{"compound": "MnW", "space_group": "Pm-3m", "method": "SevenNet-0 (machine-learned potential)", "mixing energy relative to W and Mn in the Im-3m structure [meV/atom]": -105.3}